DFT results

Compound & Space group & Method & Result \\
\hline
CoRu6Al & P4/mmm & r2SCAN & average volume per atom 13.3 Å³ per atom \\
Mg3In2Se6 & R3 & HSE06 & calculated smallest direct gap 2.00 eV; calculated E_gap with SO coupling 1.95 eV \\